Computed values

YNiAl2 (space group Cmcm), r2SCAN structure, axes a < c < b / DFT-r2SCAN / mean Fermi velocity: 5.56 ×10⁵ m/s
CaGe2Ru2 (space group I4/mmm, tetragonal), DFT-r2SCAN optimised crystal structure / DFT-r2SCAN / mean Fermi velocity: 4.31 ×10⁵ m/s
Rb2Zn5Sb4 (space group Cmcm), r2SCAN structure, axes b < a < c / LAK (remark: without dispersion, so weakly bound layers or chains may lie too far apart; its Fermi surface is small, so slight doping could change this greatly; it has a gap, or nearly one, in some functional, so may be no metal) / mean Fermi velocity: 4.05 ×10⁵ m/s
B2C2Y (space group P4/mbm, tetragonal), DFT-r2SCAN optimised crystal structure / r2SCAN + spin-orbit coupling / mean Fermi velocity: 8.23 ×10⁵ m/s
KHg2-type Al2Sr, structure optimized with r2SCAN, axes chosen so that b > c > a / LAK / mean Fermi velocity: 6.53 ×10⁵ m/s
Ta2Be (space group I4/mcm), r2SCAN structure / r2SCAN + spin-orbit coupling / mean Fermi velocity: 4.19 ×10⁵ m/s
PPtY (space group P-6m2, hexagonal), DFT-r2SCAN optimised crystal structure / DFT-HSE06 / mean Fermi velocity: 7.26 ×10⁵ m/s
NV8 (space group P4_2/mnm, tetragonal), DFT-r2SCAN optimised crystal structure / DFT-HSE06 / mean Fermi velocity: 3.42 ×10⁵ m/s
GeYZn (space group P6_3/mmc, hexagonal), DFT-r2SCAN optimised crystal structure / DFT-r2SCAN / mean Fermi velocity: 5.83 ×10⁵ m/s
AuScSi (space group P-6m2, hexagonal), DFT-r2SCAN optimised crystal structure / r2SCAN + spin-orbit coupling / mean Fermi velocity: 4.66 ×10⁵ m/s
antiperovskite CTlY3 (space group Pm-3m, cubic), DFT-r2SCAN optimised crystal structure / LAK (remark: its Fermi surface is small, so slight doping could change this greatly) / mean Fermi velocity: 2.96 ×10⁵ m/s
AsCuSiZr (space group P4/nmm, tetragonal), DFT-r2SCAN optimised crystal structure / DFT-PBEsol / mean Fermi velocity: 6.48 ×10⁵ m/s
L12 Rh3Ta (space group Pm-3m, cubic), DFT-r2SCAN optimised crystal structure / LAK / mean Fermi velocity: 6.51 ×10⁵ m/s
IrTe2 (space group C2/m), r2SCAN structure, axes b < c < a / LAK / mean Fermi velocity: 5.13 ×10⁵ m/s
β-MgAgSb (space group P4/nmm), r2SCAN structure / LAK / mean Fermi velocity: 6.81 ×10⁵ m/s
KNb4O6 (space group P4/mmm), r2SCAN structure / LAK / mean Fermi velocity: 4.93 ×10⁵ m/s